Computed values

DFT (r2SCAN) run on LiCuFe2TeS3 (P222_1) finished: largest altermagnetic splitting = 0.38 eV, mean altermagnetic splitting = 0.079 eV, lead of the best altermagnetic order over the best other = 63.9 meV per magnetic atom
r2SCAN+U run on lithium iron(III) oxide (Pna2_1) finished: largest altermagnetic splitting = 0.18 eV, mean altermagnetic splitting = 0.019 eV, lead of the best altermagnetic order over the best other = 50.7 meV per magnetic atom